Crystal  Symmetry  Theory  Remark  min(E_non-FM) − E_FM [meV per magnetic atom]
LaMnGa2Al  I-4m2  DFT-r2SCAN  -  100
CuMnWCl6  P3  r²SCAN+U  the magnetic order is undecided  -7
CaMnO4  I41/amd  DFT-r2SCAN  -  18
Mn3RhAl4  Im-3m  DFT-r2SCAN  -  68
MnCrVSe3  Cc  DFT-r2SCAN  -  -104
Cs7Mn2F11  I4/mmm  r²SCAN+U  -  -18
Co2SbTe  P-6m2  DFT-r2SCAN  -  38
CsMo2I2Br5  I41/amd  r²SCAN+U+rVV10  -  -18
Ba3NiO5  I4/mcm  r²SCAN+U  -  14
PbNiPdF6  P21  r²SCAN+U  -  -117
K3Cr4F12  R-3  r²SCAN+U+rVV10  -  13
KMnHO  Cc  r²SCAN+rVV10  -  -184